DFT results

Ni(N2H4)3(NO3)2 [P-3c1] by r2SCAN+rVV10 shifted to the HSE06 gap → n_o(589 nm) 1.75, refractive index n_c at 589 nm 1.59
Li2S3Ti [C2/m, #12] by r²SCAN → effective mass of electrons 1.20 m₀